* YMg2Cu9 (P63/mmc), r2SCAN structure: r²SCAN average Fermi velocity 5.76 ×10⁵ m/s